Calculated properties

Calculations on BaSiN2 (Cmce) with r2SCAN yield an electronic permittivity by r2SCAN of 4.90. Calculations on GaNbO4 (gallium niobate) (P2_1/c) with r2SCAN yield a formation energy of -2.5 eV/atom. With HSE06, we obtain for AuBaPrS3 (Cmcm) (remark: 4f levels left out) a calculated least direct gap of 2.58 eV and a calculated band gap with spin-orbit coupling of 2.27 eV. Calculations on As4CuGaSi2 (I-4) with r2SCAN yield a calculated band gap of 0.7 eV.